Calculated properties

crystal	case	theory	remark	average F-La ICOHP for added F bonded to 4 La (at least one of them more than 0.6 Å above the F) [eV]	ICOBI_avg(F–La) for introduced F bound to 4 La (the highest of them more than 0.6 Å above that F)
initially bare hexagonal La2O3(0001), after adsorbing 7.5 HF per nm²	1.20 nm² cell	r²SCAN+rVV10	a rebuilt layer, which a real surface needn't reach; from a provisional projection	-2.34	0.24